## gas-phase reaction ReI5 → ReI4 + I
a collision-limit estimate on r²SCAN-D4//PBE0-D3(BJ) results
remark: not checked against measurements; a ground state's spin is unsure
log10 of an upper bound on the high-pressure rate constant in s⁻¹ at 200 °C: 1.8
log10 of an upper bound on the high-pressure rate constant in s⁻¹ at 300 °C: 4.5
log10 of an upper bound on the high-pressure rate constant in s⁻¹ at 400 °C: 6.4

## the gas-phase reaction W(CO)5(PMe3) → W(CO)5 + PMe3
a collision-limit estimate on ωB97M-V//PBE0-D3(BJ) results
remark: not checked against measurements
log10 of an upper bound on the high-pressure rate constant in s⁻¹ at 200 °C: -5.9
log10 of an upper bound on the high-pressure rate constant in s⁻¹ at 300 °C: -1.6
log10 of an upper bound on the high-pressure rate constant in s⁻¹ at 400 °C: 1.3

## the gas-phase reaction SnH3(NEtMe) → SnH3 + NEtMe
a collision-limit estimate on ωB97M(2)//PBE0-D3(BJ) results
remark: not checked against measurements
log10 of an upper bound on the high-pressure rate constant in s⁻¹ at 200 °C: -9.6
log10 of an upper bound on the high-pressure rate constant in s⁻¹ at 300 °C: -4.7
log10 of an upper bound on the high-pressure rate constant in s⁻¹ at 400 °C: -1.3

## gas-phase reaction Ti(C5Me5)H3 → Ti(C5Me5)H2 + H
a collision-limit estimate on ωB97M-V//PBE0-D3(BJ) results
remark: not checked against measurements; a structure keeps a stray imaginary mode
log10 of an upper bound on the high-pressure rate constant in s⁻¹ at 200 °C: -7.4
log10 of an upper bound on the high-pressure rate constant in s⁻¹ at 300 °C: -2.9
log10 of an upper bound on the high-pressure rate constant in s⁻¹ at 400 °C: 0.3

## gas-phase reaction SiCl3(OCH2CF3) → SiCl3 + OCH2CF3
a collision-limit estimate on r²SCAN-D4//PBE0-D3(BJ) results
remark: not checked against measurements
log10 of an upper bound on the high-pressure rate constant in s⁻¹ at 200 °C: -29.9
log10 of an upper bound on the high-pressure rate constant in s⁻¹ at 300 °C: -21.1
log10 of an upper bound on the high-pressure rate constant in s⁻¹ at 400 °C: -15.0

## gas-phase reaction [GaI]2 → 2 GaI
a collision-limit estimate on ωB97M(2)//PBE0-D3(BJ) results
remark: not checked against measurements
log10 of an upper bound on the high-pressure rate constant in s⁻¹ at 200 °C: 8.9
log10 of an upper bound on the high-pressure rate constant in s⁻¹ at 300 °C: 10.2
log10 of an upper bound on the high-pressure rate constant in s⁻¹ at 400 °C: 11.1

## gas-phase reaction SbMe2(OEt) → SbMe2 + OEt
a collision-limit estimate on r²SCAN-D4//PBE0-D3(BJ) results
remark: not checked against measurements
log10 of an upper bound on the high-pressure rate constant in s⁻¹ at 200 °C: -10.4
log10 of an upper bound on the high-pressure rate constant in s⁻¹ at 300 °C: -5.2
log10 of an upper bound on the high-pressure rate constant in s⁻¹ at 400 °C: -1.5

## gas-phase reaction Te(iPr)2 → Te(iPr) + iPr
a collision-limit estimate on ωB97M(2)//PBE0-D3(BJ) results
remark: not checked against measurements
log10 of an upper bound on the high-pressure rate constant in s⁻¹ at 200 °C: -3.3
log10 of an upper bound on the high-pressure rate constant in s⁻¹ at 300 °C: 0.8
log10 of an upper bound on the high-pressure rate constant in s⁻¹ at 400 °C: 3.7

## gas-phase reaction PH3 → PH2 + H
a collision-limit estimate on ωB97M(2)//PBE0-D3(BJ) results
remark: not checked against measurements
log10 of an upper bound on the high-pressure rate constant in s⁻¹ at 200 °C: -21.4
log10 of an upper bound on the high-pressure rate constant in s⁻¹ at 300 °C: -14.7
log10 of an upper bound on the high-pressure rate constant in s⁻¹ at 400 °C: -10.0

## gas-phase reaction [RhCl(CO)2]2 → 2 RhCl(CO)2
a collision-limit estimate on CCSD(T)//PBE0-D3(BJ) results
remark: not checked against measurements
log10 of an upper bound on the high-pressure rate constant in s⁻¹ at 200 °C: -7.6
log10 of an upper bound on the high-pressure rate constant in s⁻¹ at 300 °C: -2.7
log10 of an upper bound on the high-pressure rate constant in s⁻¹ at 400 °C: 0.7

## gas-phase reaction RhCp(CO)(CNMe) → RhCp(CNMe) + CO, CNMe: methyl isocyanide
a collision-limit estimate on ωB97M(2)//PBE0-D3(BJ) results
remark: not checked against measurements; a ground state's spin is unsure
log10 of an upper bound on the high-pressure rate constant in s⁻¹ at 200 °C: -9.7
log10 of an upper bound on the high-pressure rate constant in s⁻¹ at 300 °C: -4.8
log10 of an upper bound on the high-pressure rate constant in s⁻¹ at 400 °C: -1.3

## gas-phase reaction HfCl3(OH) → HfCl2(OH) + Cl
a collision-limit estimate on ωB97M(2)//PBE0-D3(BJ) results
remark: not checked against measurements
log10 of an upper bound on the high-pressure rate constant in s⁻¹ at 200 °C: -38.7
log10 of an upper bound on the high-pressure rate constant in s⁻¹ at 300 °C: -29.0
log10 of an upper bound on the high-pressure rate constant in s⁻¹ at 400 °C: -22.2

## the gas-phase reaction TaOF3 → TaOF2 + F
a collision-limit estimate on ωB97M(2)//PBE0-D3(BJ) results
remark: not checked against measurements
log10 of an upper bound on the high-pressure rate constant in s⁻¹ at 200 °C: -50.8
log10 of an upper bound on the high-pressure rate constant in s⁻¹ at 300 °C: -38.8
log10 of an upper bound on the high-pressure rate constant in s⁻¹ at 400 °C: -30.4

## gas-phase reaction InCl2(NiPr2) → InCl2 + NiPr2
a collision-limit estimate on ωB97M-V//PBE0-D3(BJ) results
remark: not checked against measurements
log10 of an upper bound on the high-pressure rate constant in s⁻¹ at 200 °C: -6.5
log10 of an upper bound on the high-pressure rate constant in s⁻¹ at 300 °C: -1.9
log10 of an upper bound on the high-pressure rate constant in s⁻¹ at 400 °C: 1.3

## gas-phase reaction Sn(NH2)2 → Sn(NH2) + NH2
a collision-limit estimate on ωB97M-V//PBE0-D3(BJ) results
remark: not checked against measurements
log10 of an upper bound on the high-pressure rate constant in s⁻¹ at 200 °C: -17.5
log10 of an upper bound on the high-pressure rate constant in s⁻¹ at 300 °C: -11.4
log10 of an upper bound on the high-pressure rate constant in s⁻¹ at 400 °C: -7.2

## gas-phase reaction Mn(Me-amd)2 → Mn(Me-amd) + Me-amd, Me-amd: N,N'-dimethylacetamidinato
a collision-limit estimate on PBE0-D3(BJ) results
remark: not checked against measurements
log10 of an upper bound on the high-pressure rate constant in s⁻¹ at 200 °C: -20.6
log10 of an upper bound on the high-pressure rate constant in s⁻¹ at 300 °C: -13.6
log10 of an upper bound on the high-pressure rate constant in s⁻¹ at 400 °C: -8.6